Simulation summary

Calculations on CoPbGe (F4̄3m) (wavelength: 555, thickness: 200) with DFT (PBEsol) yield a smallest principal value of ħω_p of 5.27 eV, a plasma frequency anisotropy ωp,mid/ωp,max along the principal axes of 1, a reflectance R at λ = 555 nm of 46 %, a plasmonic FOM (−Re ε/Im ε) at 555 nm of 0.00, a CIE L* of 75.5 and an a* (+ red, − green) of 5.
Calculations on Sb₃SiSe₆ (R3) (wavelength: 1400, thickness: 10) with r2SCAN meta-GGA yield a smallest principal value of ħω_p of 1.88 eV, a plasma frequency anisotropy ωp,mid/ωp,max along the principal axes of 1, a reflectance R at λ = 1400 nm of 42 %, a plasmonic FOM (−Re ε/Im ε) at 1400 nm of 0.00, a CIE L* of 72 and an a* (+ red, − green) of 1.